Simulation summary

PBEsol on HSE06 geometries run on monoclinic HfO2 in P21/c, La on Hf's site next to W on Hf's site, charge 0, spin 1/2, about C1 symmetry, nucleus: O with 1 W at 1.93 Å, 1 Hf at 2.09 Å and 1 La at 2.44 Å, 1.93 Å from the atom with the most spin finished: isotropic ¹⁷O hyperfine coupling a = 2.28 MHz, axial ¹⁷O hyperfine coupling b (A∥ = a + 2b) = -8.59 MHz, quadrupole coupling eQVzz/h of ¹⁷O = -2.86 MHz, net spin on the atom (in its Voronoi cell) = 0.062 electrons
binary-encounter-Bethe (BEB) theory on G0W0 levels//ωB97X-D3(BJ) run on gaseous GaH3(AsH3), name: (arsine)trihydridogallium (remark: not checked against measurements) finished: electron-impact ionization rate coefficient (Maxwellian electrons, kT = 2 eV) = 3e-16 m³/s, electron-impact ionization rate coefficient (Maxwellian electrons, kT = 3 eV) = 2.5e-15 m³/s, electron-impact ionization rate coefficient (Maxwellian electrons, kT = 5 eV) = 1.6e-14 m³/s, electron-impact ionization rate coefficient (Maxwellian electrons, kT = 10 eV) = 7.7e-14 m³/s
ωB97M-V/SMD//B3LYP-D4 run on breaking of the Hf–O bond of cluster Hf(OH)3–OY(OH)2(H2O) (model of doped or mixed HfO2) by HF with H3O⁺ in water, with 3 extra waters treated explicitly, 1 mol L⁻¹ preassembled etchant, metal first coordinates the incoming group (remark: this method missed its lab check; the metal has fewer neighbors than in many solids, so may react far more easily than its film; the metal may hold too few waters; ωB97M-V's barriers on metals are below measured ones; forms with a further bridge, which can be much lower, were left out) finished: log10 of the Eyring rate per bond in s⁻¹ (25 °C, 1 mol/L of preassociated etchant) = 3.7
DFT-r2SCAN run on sapphire (aluminum oxide), Ca atom occupying an Al lattice site adjacent to an O vacancy (CaAl–VO), q = +1 (remark: such values missed their lab check, which had only other elements) finished: initial-state Al 2p binding-energy shift from the perfect crystal (one atom 2.5 Å from the defect's centre) = 0.55 eV, initial-state Al 2p binding-energy shift from the perfect crystal (one atom 2.6 Å from the defect's centre) = 0.75 eV, initial-state Al 2p binding-energy shift from the perfect crystal (one atom 2.7 Å from the defect's centre) = 0.77 eV
RPBE//r2SCAN+rVV10 run on fluorine-terminated m-ZrO2(-111) with a F surface density of 18.0 nm⁻², reaction Zr* + 4 F* + pyridine(g) → Zr vacancy + ZrF4(py)(g) (py = pyridine) at a top Zr atom (originally bonded to 6 F; already out on the surface, 6.4 Å from its lattice site), 1.33 nm² cell of a rebuilt version of the surface (remark: not checked against measurements; the surface has many rebuilt forms, and lower ones may exist; the surface is metastable, as it has a lower form) finished: overall reaction energy per atom removed = 0.26 eV
r2SCAN+rVV10 run on amorphous InGaZnO4 surface with 6.9 OH groups per nm², band of the rock of SiH3 bonded to O (2 modes per cell) at the reacting site before the step O-H* + O-SiH3* → (O)2SiH2* + H2 (earlier: SiH3(NiPr2) binds at O-H and loses NiPr2 as HNiPr2), 1.2 nm² surface cell (remark: not checked against measurements; one small patch, and a learned potential made the glass) finished: infrared intensity (per cell, field normal to the surface) = 31 km/mol
DFT-PBEsol run on F diffusion along the Σ11 (113)[1-10] symmetric tilt grain boundary in bcc Mo (remark: the same calculation in r2SCAN missed its lab check) finished: migration barrier of the interstitial F (along [1-10]) = 0.38 eV, migration barrier of the interstitial F (along [33-2]) = 2.48 eV
r2SCAN+rVV10 run on restructured fluorinated hexagonal La2O3(0001) bearing F, with 3.3 O per nm² each replaced by 2 F, 1.20 nm² supercell (remark: a rebuilt layer, which a real surface needn't reach; from a provisional projection; the slab may be too thin) finished: mean ICOHP of the intact back bonds to F, O before the modification (surface La bonded to 1 F of the added atoms) = -3.02 eV, mean ICOHP of the intact back bonds to F, O after the modification (surface La bonded to 1 F of the added atoms) = -3.10 eV
harmonic transition-state theory on RPBE//rev-vdW-DF2 run on (CH3)3CNH2* → CH3C(CH2)(CH3)NH2* + H* on Ru(0001) precovered with 4.9 C2H5/nm², supercell area of 1.02 nm² (remark: the layer has a lower arrangement that the search missed; the layer rearranges into a higher form than its reference, and a lower one may exist; the search may have missed a lower arrangement of the layer; any barrier to entering the layer is left out; may be too fast, as any rise to the separated fragments isn't counted) finished: log10 of the reaction probability per collision from the gas (300 °C, if the layer doesn't block it) = -24.9
r2SCAN molecular dynamics run on initially clean buckled-dimer Si(100)-p(2×2) with 10.2 Cl atoms added per nm², one impact of a neutral 50 eV Ar atom, incident normally, aim point 0.1 Å from the uppermost atom, Cl, path passing Cl 1.0 Å above the top at 0.10 Å and Si at the top at 1.68 Å, slab at 0 K, at the instant the projectile feels the largest force (remark: one trajectory, not a mean) finished: force on the projectile = 65.4 eV/Å, distance from the projectile to the nearest Cl atom = 1.38 Å, depth of the projectile (below the host's highest atom, negative above it) = -2.14 Å, kinetic energy of the projectile = 12.86 eV
r2SCAN+rVV10 run on Q³ α-cristobalite SiO2(101) surface (4.9 SiOH nm⁻²), band of the bend of OH bonded to Si (the higher in wavenumber of 2 such; one mode per cell) at the reacting site after the step O-HfI3* + NH3 → O-HfI2(NH2)* + HI (earlier: HfI4 binds at O-H and loses I as HI), 1.6 nm² surface cell (remark: not checked against measurements; the product may have lower forms) finished: infrared intensity (per cell, field normal to the surface) = 17 km/mol
HSE06 on r2SCAN geometries run on amorphous In-Zn oxide (In:Zn = 1:2), Zn atom (neighbours O at 1.95, 1.99 and 2.07 Å; H at 1.62 Å; nearest metal Zn at 2.95 Å; 1.62 Å from the defect) at an O vacancy holding two H (charge 0; as two H on metals; the missing O was bonded to 2 In and 2 Zn; nearest metals Zn at 1.9 Å, In at 2.4 Å, Zn at 2.6 Å, In at 2.8 Å and Zn at 3.0 Å) (remark: such values missed their lab check; a learned potential made the glass) finished: quadrupole coupling C_Q of ⁶⁷Zn = 18.9 MHz, field-gradient asymmetry η = 0.71